{"compound": "an O vacancy with added N near the interface of amorphous Al2O3 on amorphous InGa3Zn2O8", "system": "0.8 Å into the amorphous InGa3Zn2O8 from interface 2", "method": "TASK", "remark": "one site in one model; a metastable level in HSE06; the same calculation in HSE06 missed its lab check", "E(+1/0) − E_V, with E_V of amorphous InGa₃Zn₂O₈ [eV]": 1.19, "E(0/-1) − E_V, with E_V of amorphous InGa₃Zn₂O₈ [eV]": 1.49}
{"compound": "defect complex V_O + 2 H near the heterointerface of an amorphous HfO₂ film on amorphous InGa₃Zn₂O₈", "system": "in the amorphous InGa₃Zn₂O₈, 1.4 Å away from interface 1", "method": "HSE", "remark": "one site in one model; one charge is only metastable; the glass itself may hold the carrier; the passivant doesn't stay bonded at the defect; includes a wider rearrangement of the stack; this method missed its lab check", "E(+4/+2) − E_V, with E_V of amorphous InGa₃Zn₂O₈ [eV]": 3.21}